With HSE06 (CP2K, on relaxed structures, arrangements: 3), we obtain for Si hopping along Si³⁺-O-Si³⁺ at a Si(110)/SiO2 interface, model B (across 27: Si-O-Si 138°) an E_f (relative to the atom in c-Si) of 3.59 eV.